Calculated properties

We ran DFT (r2SCAN) on P2SeS2 (I212121) (no spin) and found that its E_f is -0.07 eV/atom.
We ran rev-vdW-DF2 on PBrCl₄ (P4̄3m, cubic) and found that its mean atomic volume is 32.1 Å^3/atom.
We ran r²SCAN+U on Ba₂NiTeO₆ (Fm3̄m, cubic) and found that its largest atom-resolved magnetic moment is 1.73 μB, its magnetic polarization J is 0.00 T and its energy by which FM order is favored over the best competing order is -25 meV per magnetic atom.
We ran hybrid DFT (HSE06) on Na2ZnS2 (P-4m2) and found that its theoretical smallest direct gap is 2.86 eV, its D_calc is 2.97 g/cm³ and its energy above the convex hull of competing phases is 71 meV per atom.
We ran hybrid DFT (HSE06) on InAlS₂ (I4/mcm, tetragonal) and found that its theoretical E_gap is 0.06 eV.
When rubidium zinc phosphate (RbZnPO₄) (P2₁, monoclinic) is calculated with DD-r²SCANH with spin-orbit coupling, the theoretical E_gap is 8.12 eV.
When Cs₂Ag₂La₂BrCl₉ (C2, monoclinic) is calculated with r²SCAN+rVV10, the mean atomic volume is 28.2 Å^3/atom.
When LiFePt₂ (P4/mmm, tetragonal) (double counting: fixed, kelvin: 600) is calculated with PBEsol+DMFT at 600 K with a fixed double counting, paramagnetic, the DMFT spectral gap in the paramagnetic state is 0.0 eV, the largest dynamically screened local magnetic moment along a single axis in the paramagnetic phase (DMFT) is 2.8 μB and the highest DMFT-calculated instantaneous local moment along the quantization axis is 2.97 μB.